DFT results

## boron nitride [F-43m], point defect Ni_B, charge +1, spin 1, about Cs symmetry, nucleus: N with 3 B at 1.53 to 1.55 Å and 1 Ni at 1.77 Å, 1.77 Å from the atom with the most spin
hybrid DFT (HSE06) results
¹⁴N A-tensor eigenvalue of smallest magnitude: 1.09 MHz
intermediate-magnitude principal value of the ¹⁴N hyperfine tensor: 3.24 MHz
¹⁴N HFC tensor principal value of greatest magnitude: 23.8 MHz
core-polarization contribution to the ¹⁴N isotropic hyperfine coupling constant: -7.30 MHz

## aluminium nitride, point defect Cr_Al, charge 0, spin 3/2, about Cs symmetry, nucleus: N with 3 Al at 1.89 Å and 1 Cr at 1.97 Å, 1.97 Å from the atom with the most spin
hybrid DFT (HSE06) results
¹⁴N A-tensor eigenvalue of smallest magnitude: -1.96 MHz
intermediate-magnitude principal value of the ¹⁴N hyperfine tensor: -2.60 MHz
¹⁴N HFC tensor principal value of greatest magnitude: -4.82 MHz
core-polarization contribution to the ¹⁴N isotropic hyperfine coupling constant: 0.24 MHz

## gallium mononitride, (Mg_Ga + In_Ga) complex, charge 0, spin 1/2, about C1 symmetry, nucleus: N with 3 Ga at 1.91 Å and 1 Mg at 2.05 Å, with the most spin
hybrid DFT (HSE06) results
remark: may not be the lowest state of this charge; the cell is far too small for this state; sensitive to the k-mesh
¹⁴N A-tensor eigenvalue of smallest magnitude: -1.37 MHz
intermediate-magnitude principal value of the ¹⁴N hyperfine tensor: -1.38 MHz
¹⁴N HFC tensor principal value of greatest magnitude: 10.8 MHz
core-polarization contribution to the ¹⁴N isotropic hyperfine coupling constant: -4.16 MHz